Simulation summary

1. Al substituting for Si at the coincidence interface of Si-terminated CoSi2(111) with bcc Ta(110), most stable site, one solute atom per 1.22 nm², matched at 5:8 surface cells, rotated by 24.7°, Ta strained by 0.5% and -1.5%: DFT (r2SCAN) (remark: an idealized interface, with no sites tried inside the Ta) shortest Al-Co distance from the solute 2.36 Å, shortest Al-Si distance from the solute 2.54 Å, Bader charge of the Al solute 2.20 e, Voronoi volume of the Al solute 13.8 Å³